{"formula": "MgAu4Zn2", "sg": "I4/mmm", "xc": "r²SCAN", "11 component of the elastic stiffness tensor in Voigt notation [GPa]": 97.7, "12 component of the elastic stiffness tensor in Voigt notation [GPa]": 97.7, "13 component of the elastic stiffness tensor in Voigt notation [GPa]": 103, "33 component of the elastic stiffness tensor in Voigt notation [GPa]": 164, "44 component of the elastic stiffness tensor in Voigt notation [GPa]": 39.9, "66 component of the elastic stiffness tensor in Voigt notation [GPa]": 53.6}